formula & space group & case & method & result \\
\hline
PtCu & P4/mmm & P = 6 GPa & r2SCAN & ⟨v_F⟩ 4.504 10⁵ m/s \\
hexagonal erbium disilicide & - & +2% uniaxial strain parallel to [0001] & PBEsol & near-E_F spin polarization -83.37 %; largest atomic spin magnetic moment 2.392 μB; stress along the uniaxial loading direction (positive for tension) 0.641 GPa \\